| Crystal | Space group | Case | Functional | Surface energy σ [J/m²] |
|---|---|---|---|---|
| SrHg2 intermetallic | #191 | (10-11) surface plane | r²SCAN+rVV10 | 0.7 |
| cubic Laves phase Ir2Nd (111) | - | - | r2SCAN | 1.9 |
| hafnium thallium carbide (Hf5Tl2C3) | #166 | (01-12) surface plane | r2SCAN | 1.9 |
| hafnium tantalum nitride (Hf4TaN4) | #87 | (310) surface plane | PBEsol | 1.9 |